First-principles data

compound	system	method	remark	shortest interfacial Ir–P bond, adsorbate Ir to surface P [Å]	shortest interfacial Ir–Si bond, adsorbate Ir to surface Si [Å]	shortest bond between an Ir atom of the adsorbate and an Ir atom of the surface [Å]
atomic Ir adsorbed on Si-terminated IrSi(011) (axes b < a < c) precovered with 10.2 P per nm²	1.57 nm² cell	rev-vdW-DF2	the surface itself rearranges; the layer rearranges into a higher form than its reference, and a lower one may exist; an adsorbed state may be short-lived	2.35	2.46	2.77